Calculated properties

| formula | case | method | remark | result |
|---|---|---|---|---|
| a-Si3N4 with 4.3 NH2/nm² and 4.3 NH/nm² | HfCl4 adsorbed on a full inhibitor layer of 2,2,6,6-tetramethyl-3,5-heptanedione (enol) (bound by Hthd + NH2* → C11H19O2* + NH3; 1.7 per nm²), 1.16 nm² slab cell, gas phase at 10 Pa | transition-state theory on r²SCAN+rVV10 | not checked against measurements; one patch of a glass that a learned potential made; the slab has a lower form; with estimated vibrations | log₁₀ of the equilibrium fractional surface coverage of the undissociated molecule at 250 °C, reactions excluded -9.5 |
| amorphous SiO2 surface bearing 4.1 OH groups per nm² | Mo(C6H6)2 adsorbed on a full inhibitor layer of acetic acid (bound by AcOH + OH* → C2H3O2* + H2O; 3.4 per nm²), 1.45 nm² slab cell, gas phase at 10 Pa | transition-state theory on optB88-vdW//r²SCAN+rVV10 | not checked against measurements; a structure isn't fully relaxed; one patch of a glass that a learned potential made; the slab has a lower form; with estimated vibrations | log₁₀ of the equilibrium fractional surface coverage of the undissociated molecule at 250 °C, reactions excluded -4.7 |
| amorphous HfO2 surface bearing 6.7 OH groups per nm² | tricarbonyl(2,3-dimethylbutadiene)ruthenium adsorbed, 1.19 nm² slab cell, gas phase at 10 Pa | transition-state theory on optB88-vdW//r²SCAN+rVV10 | not checked against measurements; one patch of a glass that a learned potential made | log₁₀ of the equilibrium fractional surface coverage of the undissociated molecule at 250 °C, reactions excluded -3.8 |
| hydroxylated (-111) surface of monoclinic ZrO2, with 4.5 bridging OH groups per nm² | MoO2Cl2 adsorbed on a full inhibitor layer of trimethoxy(propyl)silane (bound by Si(nPr)(OMe)3 + H* → SiC5H13O2* + CH4O; 2.3 per nm²), less one molecule per cell,, 1.33 nm² slab cell, gas phase at 10 Pa | transition-state theory on optB88-vdW//r²SCAN+rVV10 | not checked against measurements; with estimated vibrations | log₁₀ of the equilibrium fractional surface coverage of the undissociated molecule at 400 °C, reactions excluded 0.0 |
| clean Co(0001) | tetrakis(dimethylamido)hafnium adsorbed on a full inhibitor layer of (dimethylamino)trimethylsilane (bound by SiMe3(NMe2) → SiC5H14N* + ½ H2; 2.0 per nm²), 1.47 nm² slab cell, gas phase at 10 Pa | transition-state theory on optB88-vdW//r²SCAN+rVV10 | not checked against measurements; with estimated vibrations | log₁₀ of the equilibrium fractional surface coverage of the undissociated molecule at 250 °C, reactions excluded -5.5 |
| amorphous Al2O3 with 7.2 OH per nm² | MoCl5 adsorbed on a full inhibitor layer of ethanethiol (bound by EtSH + OH* → C2H5S* + H2O; 4.5 per nm²), 1.11 nm² cell, gas at 10 Pa | transition-state theory on optB88-vdW//r²SCAN+rVV10 | not checked against measurements; one patch of a glass that a learned potential made; the slab has a lower form; with estimated vibrations | log₁₀ of the equilibrium fractional surface coverage of the undissociated molecule at 400 °C, reactions excluded -6.6 |
| clean Ru(0001) | CF3C2H4SH adsorbed, 1.01 nm² slab cell, gas phase at 10 Pa | transition-state theory on r²SCAN+rVV10 | - | log₁₀ of the equilibrium fractional surface coverage of the undissociated molecule at 250 °C, reactions excluded 0.0 |
| Cu(100), with half a layer of Cl in fourfold hollows (c(2×2)) | (dimethylamino)trimethylsilane adsorbed, 1.01 nm² slab cell, gas phase at 10 Pa | transition-state theory on r²SCAN+rVV10 | not checked against measurements | log₁₀ of the equilibrium fractional surface coverage of the undissociated molecule at 250 °C, reactions excluded -7.9 |